crystal	symmetry	method	bulk modulus B0 [GPa]
VIrGa	P-62m	PET-OMat-S (machine-learned potential)	201
Fe2IrAl3	#123	DFT (PBEsol)	208
Zr4N4BrClI2	#42	MACE-MPA-0+D3(BJ) (machine-learned potential)	46
Rh2ZnIn2	P4/mbm	DFT (PBEsol)	145